At the LDA level, CdPb₃Te₂Se₂ in Cm, #8 ((1,1) superlattice) (remark: doubtful) shows a mean electron mass of 0.16 electron masses.

According to revPBE+D3(BJ), a freestanding sheet of bismuth sulphide (bilayer, parallel stacking, S above subsurface S) has an ionization potential of 5.9 eV.